First-principles data

amorphous Si3N4 with 4.3 NH2 and 4.3 NH per nm², tetrakis(tert-butoxo)hafnium adsorbed on a full inhibitor layer of acetic acid (bound by AcOH + NH2* → C2H3O2* + NH3; 4.3 per nm²), less one molecule per cell,, 1.16 nm² cell, gas at 10 Pa
functional: transition-state theory on r2SCAN+rVV10
remark: not checked against measurements; crowded by its periodic images; one patch of a glass that a learned potential made; the slab has a lower form; with estimated vibrations
log10 of the equilibrium fractional coverage by the intact molecule, ignoring reactions (250 °C): -8.6

bare TiN(100), reaction Ru(EtCp)(dmpd) → Ru(EtCp)* + dmpd* (Ru(EtCp)(dmpd) = (2,4-dimethylpentadienyl)(ethylcyclopentadienyl)ruthenium) at a full inhibitor layer of pyridine (bound by pyridine → C5H4N* + ½ H2; 4.5 per nm²), 1.78 nm² cell, gas at 10 Pa
functional: transition-state theory on r2SCAN+rVV10
remark: not checked against measurements; from a constrained structure, not a true saddle; its electronic state is in doubt; with estimated vibrations
log10 of the prefactor of the reaction from the adsorbed state in s⁻¹ (250 °C): 13.6
log10 of the rate constant of the reaction from the adsorbed state in s⁻¹ (250 °C): -71.7

SiC (space group P6_3mc), one Te atom in place of Si at a (4,4) stacking fault (quadruple Shockley type) on the (0001) plane, 4H polytype, Zhdanov notation read towards the Si face, charge state 0
functional: r2SCAN
Bader charge of Te (on the site nearest the fault plane): 1.22 e
distance from Te to its nearest atom (on the site nearest the fault plane): 2.09 Å
Bader charge of Te (far from the fault): 1.24 e
distance from Te to its nearest atom (far from the fault): 2.115 Å
relaxation volume (far from the fault): 11.2 Å³

CuAl2 (space group I4/mcm), freestanding 3.11-nm-thick (110)-oriented thin film, 29 atomic layers, symmetric Al termination, as-cut d12 = 1.35 Å to the subsurface Al layer, T = 300 K, I ∥ [001]
functional: PBEsol on rescaled r2SCAN geometries
remark: not checked against measurements
ballistic conductance per width: 36.4 G₀/nm
ballistic conductance per cross-sectional area: 0.905 ×10¹⁵ S/m²
ratio to the bulk's ballistic conductance per area: 0.792
ratio to the bulk's conductivity (at the same constant relaxation time): 0.657